Calculated properties

La3As2S in Immm, (010) surface, 9.0 Å film | r2SCAN+SOC | work function: 2.81 eV
monoclinic Li2ThTl2S4 in C2/m, Bi incorporated on the S sublattice (next to 1 Li), substitution level 1/16 | HSE06 (remark: doubtful: it includes the strain energy of another functional's geometry) | substitution energy: 3.44 eV